Simulation summary

polar orthorhombic Hf0.5Zr0.5O2 (space group 29) with a cation-site Ce fraction of 12.5%, (001) film with ε_xx = ε_yy = 0% in the film plane, one quasirandom Hf14Zr14Ce4O64 supercell, monodomain, index 1 for the long axis, index 3 for the polarization direction relative to fluorite; LDA (remark: not checked against measurements); C11: 385 GPa; C22: 394 GPa; C33: 385 GPa; C23: 145 GPa; C13: 139 GPa; C12: 164 GPa
gas-phase reaction Ge(NH2)2(NMe2)2 → Ge(NH2)(NMe2)2 + NH2; PBE0-D3(BJ); reactant Ge-N distance to the leaving group: 1.831 Å; summed Wiberg-Mayer bond order to the departing ligand: 0.86; relaxed force constant of the bond that breaks: 316 N/m; total Bader charge of the departing ligand in the reactant complex: -0.54 e; bond snapping energy (electronic, unrelaxed fragments): 383 kJ mol⁻¹
COH(a) → CO(a) + H(a) on the Rh(211) facet; harmonic transition-state theory on rev-vdW-DF2 (remark: this method missed its lab check on barriers); log10 k_fwd (s⁻¹) at 200 °C: 10.9; log10 k_fwd (s⁻¹) at 300 °C: 11.1; log10 k_fwd (s⁻¹) at 400 °C: 11.3; base-10 logarithm of the per-site reverse rate constant in s⁻¹ at 300 °C and unit coverages: 2.2
amorphous InGaZnO4 of low density (5.53 g/cm³), O atom (bonded to 1 In, 2 Ga and 1 Zn; 3.93 Å from the defect) at an O vacancy holding one H (charge -1; as H on metal; the missing O was bonded to 1 In and 2 Ga; nearest metals Ga at 1.6 Å, In at 2.3 Å, Ga at 2.6 Å, Zn at 3.5 Å and Ga at 3.5 Å); r²SCAN (remark: not checked against measurements; a learned potential made the glass; metals trap two of the electrons, and in HSE06 such forms are almost never as stable as charge +1; includes a lasting rearrangement of the glass; without the cell's charged background, about 0.2 eV higher per unit of positive charge; with the core hole its sign may differ); O 1s BE shift (initial state only) vs. mean O BE of the defect-free film: 0.04 eV; O 1s BE shift (initial state only, same atom, defective minus pristine): -0.36 eV
t-phase ZrO2 (P42/nmc) with 3.12% Ca (cation-site basis) and 1.56% compensating O vacancies (O-site basis), epitaxially strained to the (111) plane of the polar phase at +2% biaxial strain, in its own lowest-energy orientation, single Zr31CaO63 SQS; r²SCAN+rVV10 (remark: the tetragonal cell is distorted, and is tetragonal only on average); Z*(Ca), mean: 2.53 e; Z*(Zr), mean: 5.37 e; Z*(O), mean: -2.68 e
hydrogen adatom on bromine-precovered molybdenum (110) (3.6 × 10¹⁴ Br atoms/cm²), 1.12 nm² surface supercell; rev-vdW-DF2; d_min(H–Mo), adsorbate H to surface Mo: 1.92 Å
CH3CH2CHC(a) → CH2CH2CHC(a) + H(a) on the Ir(211) facet; rev-vdW-DF2; transition-state C–H bond length for the bond being broken: 1.52 Å; TS imaginary mode frequency with a frozen slab (absolute value): 861 1/cm; net adsorbate charge at the transition state from Bader analysis: -0.28 e; zero-point energy contribution to the forward activation barrier: -0.11 eV
Al(Me-amd)(C2H5) surface species on Al/Sc-terminated Al3Sc(111), Me-amd: N,N'-dimethylacetamidinate; RPBE//rev-vdW-DF2 (remark: the same calculation in rev-vdW-DF2 missed its lab check); E_f (vs. Al(s), CH4(g), NH3(g), H2(g)): 5.89 eV
aqueous-phase ligand exchange between [MoO2(OH)2(H2O)] and C6H5NO2 yielding [MoO2(C6H4NO2)(OH)(H2O)] + H2O, ligand, in any protonation state: picolinate; r²SCAN-D4/SMD//B3LYP-D4 with no outer waters (remark: not checked against measurements, and ωB97M-V/SMD's mean absolute error on binding constants is 8.1 log units); base-10 logarithm of the equilibrium constant at 25 °C: 4.5
free pair of neutral sulfur and manganese atoms, pair energy minus the sum of the isolated-atom energies, lowest state found; scalar-relativistic ωB97M-V (remark: not checked against measurements); pair potential V(r) at r = 1.1 Å: 39.30 eV; pair potential V(r) at r = 1.2 Å: 24.70 eV; pair potential V(r) at r = 1.3 Å: 15.09 eV; pair potential V(r) at r = 1.4 Å: 8.598 eV; pair potential V(r) at r = 1.5 Å: 4.218 eV; pair potential V(r) at r = 1.6 Å: 1.236 eV
transition state of the gas-phase reaction CoCp(CO) + Si(OH)(CH3)(OSiH3)2 → CoH(OSi(CH3)(OSiH3)2)Cp(CO), singlet path; second reactant: a molecular model of a silanol beside a methyl; surface modeled: a low-k organosilicate; ωB97X-D3(BJ); imaginary frequency magnitude: 1218 1/cm; Hirshfeld charge of the first reactant fragment: 0.21 e
gaseous Ru(CO)4(OH2), name: aquatetracarbonylruthenium; B2GP-PLYP-D3(BJ)//ωB97X-D3(BJ) (remark: not checked against measurements); IE_v: 8.17 eV; adiabatic ionization potential: 7.17 eV; vertical electron affinity: 0.84 eV; EA_ad (anion is a loosely bound fragment complex): 2.00 eV; VDE of the anionic complex of weakly interacting fragments: 3.34 eV